| Compound | Space group | Case | Theory | E_form [eV] |
|---|---|---|---|---|
| trigonal Zr2O | P-3m1, no. 164 | neutral vacancy on the O sublattice, 27-atom cell, O-rich growth conditions | PBEsol | 5.25 |